Simulation summary

Crystal, Space group, Theory, Remark, ΔE_mix vs. C2/m Fe2P2O7 and C2/m Zn2P2O7 [meV/atom]
FeO7P2Zn, P1, WC, doubtful: it includes the strain energy of another functional's geometry, 10.14